Task: estimate the PBEsol0 result for Cu2MgCl4 in Fmm2, #42.
Answer: computed bandgap energy 4.1 eV

Q: What does r2SCAN give for CdHgZn4Te6 in P3m1, #156?
A: The formation energy is -0.5 eV/atom.

Task: estimate the HSE06 result for CaLaAlSn in Amm2, #38.
Answer: frequency of the lowest Γ-point optical mode (negative values denote imaginary frequencies) 106.4 cm⁻¹

Q: What does PBEsol give for Au5Zn4Ge in P4/mmm, #123 (under 8 GPa)?
A: The D(E) averaged from about 0.2 eV below to about 0.2 eV above E_F is 0.223 states/eV per atom.

Task: estimate the PET-MAD-S 1.6+D3(BJ) (machine-learned potential) result for In4GaAlAs6 in Cm (+1.6% biaxial strain in the (001) plane).
Answer: E(ε) − E(0) 4.993 meV per atom and mean in-plane stress σ_∥ (positive = tensile) 1.881 GPa

Q: What does r2SCAN give for ordered GaSe0.75S0.25 in P6_3mc, #186 (+1.2% uniaxial deformation along [1-100])?
A: The computed min. direct gap is 1.457 eV.

Q: What does MACE-MPA-0 (machine-learned potential) give for Ti5Mo4Ir in P4/mmm, #123?
A: The second-order elastic constant C44 is 12.81 GPa, the ν (Hill average) is 0.419, the speed of sound (longitudinal, polycrystalline) is 4.583 km/s, the transverse sound velocity v_t of the polycrystalline aggregate is 1.714 km/s and the elastic Debye temperature θ_D is 231.4 K.

Task: estimate the PBEsol result for Pd7Sn3 in C2/m, #12 ((001) plane strained biaxially by +3%).
Answer: D(E) averaged from about 0.2 eV below to about 0.2 eV above E_F 0.443 states/eV per atom, E(ε) − E(0) 17.18 meV per atom and mean in-plane stress σ_∥ (positive = tensile) 4.685 GPa

Q: What does r2SCAN give for W2S in C2/m, #12 (in the unit cell of W2Se)?
A: The mean nearest-neighbor separation is 2.540 angstrom and the mean first-shell distance ⟨R⟩ for the S site is 2.549 angstrom.

Q: What does PBEsol give for CaGd2Zn6 in P6/mmm, #191?
A: The net magnetic moment μ is 1.6 μB/atom.

Task: estimate the SCAN result for MgZr3P in Pm-3m, #221.
Answer: D(E) averaged from about 0.2 eV below to about 0.2 eV above E_F 0.634 states/eV per atom

Task: estimate the r2SCAN result for CoAg in P4/nmm, #129 (in the unit cell of CoPt).
Answer: net magnetic moment μ 0.9 μB/atom

Task: estimate the r2SCAN result for Co3Pd in P6_3/mmc, #194 (FM state).
Answer: lattice parameter along the a axis 5.177 angstrom, unit-cell parameter c 4.105 angstrom, density 9.873 g/cm³ and mean nearest-neighbor separation 2.470 angstrom

Q: What does r2SCAN give for GdPdSn in P-62m?
A: The frequency of the lowest Γ-point optical mode (negative values denote imaginary frequencies) is 85.06 cm⁻¹.

Task: estimate the r2SCAN+rVV10 result for GaB2N3 in P-6m2, #187 (in the unit cell of AlB2N3).
Answer: D(E) averaged from about 0.4 eV below to about 0.4 eV above E_F 0.170 states/eV per atom

Task: estimate the AM05 result for In2Al4P5Sb in P3m1, #156.
Answer: computed min. direct gap 0.535 eV

Q: What does r2SCAN give for Sr3In2O6 in I4/mmm, #139 ((001) plane strained biaxially by +1.5%)?
A: The mean atomic volume is 16 Å³ per atom.

Task: estimate the MACE-MPA-0 (machine-learned potential) result for Cu2InAlO4 in P2/m, #10 (under 3 GPa).
Answer: mean atomic volume 12 Å³ per atom

Q: What does PET-OMat-S (machine-learned potential) give for Fe2Ir4Ni3 in C2/m, #12 (remark: not the ground state)?
A: The mean atomic volume is 13 Å³ per atom.

Q: What does PBEsol give for Ca2TaCo4Si3 in P-4m2?
A: The mean atomic volume is 15 Å³ per atom.

Q: What does sX-LDA give for Ga2Se2S in Cm, #8 (in the unit cell of Sb2Se2S) (remark: doubtful: a control may not isolate what it is meant to, or may not be quite as described)?
A: The computed min. direct gap is 0.834 eV and the harmonic average of the effective mass of holes over crystal directions is 0.617 m_e.

Task: estimate the SCAN result for KBe2BO3Br2 in R32, #155.
Answer: computed min. direct gap 5.447 eV

Task: estimate the PBEsol result for Sr2Mo3O8 in C2/m, #12.
Answer: mean atomic volume 13 Å³ per atom

Q: What does HSE06 give for In3NAsSb in Cm, #8 (ordered Cm structure with 56% unlike-atom pairs)?
A: The computed bandgap energy is 0.0 eV.